Simulation summary

m-hafnia, substitutional Pd on the Hf site (Pd(Hf)), charge +1, spin 1/2, about C1 symmetry, nucleus: Hf with 7 O at 2.04 to 2.26 Å, 4.73 Å from the atom with the most spin
functional: HSE06 hybrid DFT
remark: hardly checked against measurements for such a metal; the isotropic part lacks core polarization
principal component of A(¹⁷⁷Hf) with the smallest absolute value: -0.20 MHz
principal component of A(¹⁷⁷Hf) with the second-largest magnitude: -0.25 MHz
largest-magnitude principal value of the ¹⁷⁷Hf hyperfine tensor: 1.46 MHz